DFT results

- clean Cu(111) vs. amorphous SiO2 with 4.1 OH/nm², initial uptake of tetrakis(dimethylamido)hafnium after the inhibitor acetic acid (100 Pa; a full layer wherever it stays), at 10 Pa precursor: transition-state theory on r²SCAN+rVV10 (no better than guessing on published processes) (remark: this method missed its lab check on sticking probabilities; first steps on ideal surfaces, not a film's selectivity; one patch of a glass that a learned potential made; the limits are for a further step that takes 1 s or no time; the slab has a lower form; this approach missed its lab check on selectivity; uptake on Cu(111) is rough; uptake on SiO2 is rough) lower bound on the uptake rate on Cu(111) relative to that on SiO2 at 150 °C, as log10 -16.0, lower bound on the uptake rate on Cu(111) relative to that on SiO2 at 250 °C, as log10 -13.4, upper limit of log10 of the uptake rate on Cu(111) over that on SiO2 at 150 °C -5.3, upper limit of log10 of the uptake rate on Cu(111) over that on SiO2 at 250 °C -4.3